crystal & system & theory & remark & result \\
\hline
polar o-phase (Pca21) ZrO2 (011) film with 8 layers of metal ions and vacuum on both sides & polar axis along c, under -3% biaxial strain, 1 OH⁻ adsorbed on the positive surface and 1 H⁺ on the negative surface per 36 Å² cell & HSE06 on r2SCAN+rVV10 geometries & not checked against measurements; it may have no barrier to the lower form; only metastable & surface energy per unit area (mean of both faces, relative to the equally strained crystal and free H2O at 0 K) 1.0 J/m2; energy relative to the bulk monoclinic (P21/c) phase without strain and free H2O at 0 K 402.6 meV per cation \\
polar o-phase (Pca21) Hf0.5Zr0.5O2 (111) film with 8 layers of metal ions and vacuum on both sides & c-axis polarization, alternating hafnium and zirconium planes, uptake of 1 OH⁻ per 45 Å² on the positive face and as many H⁺ on the negative face & PBEsol on r2SCAN+rVV10 geometries & not checked against measurements & surface energy per unit area (mean of both faces, relative to the crystal and free H2O at 0 K) 1.0 J/m2; total energy referenced to the bulk monoclinic (P21/c) crystal and isolated H2O molecules at T = 0 K 226.3 meV per cation; energy of the parent bulk crystal relative to the bulk monoclinic (P21/c) phase 55.2 meV per cation; E(products) − E(reactants) per pair of charges put on the faces when the bare slab takes up H2O -2.678 eV \\